Computed values

formula; symmetry; system; functional; remark; result
β-PaH₃(100); -; outermost layer a half-occupied layer of H, subsurface Pa; DFT (r2SCAN); -; work function 2.84 eV
half-Heusler YNiBi; F-43m; (111) surface, ending in Bi over Ni, from the bulk band edges; hybrid DFT (HSE06); -; ionization energy 4.76 eV
calcium ferrite-type SrSc₂O₄; -; Fe_{Sc}, Wyckoff 4c, x = 0.07, y = 0.25, z = 0.39; r²SCAN with HSE06 band edges; further charges may be stable; "zero phonon line (hole capture at charge -1) 3.28 eV; relaxation energy (hole capture at charge -1) 0.98 eV; mean phonon energy (hole capture at charge -1) 59 meV; lower bound on the Huang Rhys factor (hole capture at charge -1) 16.5; classical barrier to nonradiative capture (hole capture at charge -1) 1.34 eV; emission peak if radiative (hole capture at charge -1) 2.30 eV"
ordered Hg₀.₇₅Cd₀.₂₅S; Pmn2₁; S_{Hg}, at (0.25, 0.33, 0.5) on the 4b Wyckoff position; r²SCAN+rVV10 with HSE06 band edges; further charges may be stable; "transition level above valence band (+2/+1) 0.30 eV; transition level below conduction band (+2/+1) 0.59 eV; transition level above valence band (+1/0) 0.56 eV; transition level below conduction band (+1/0) 0.33 eV"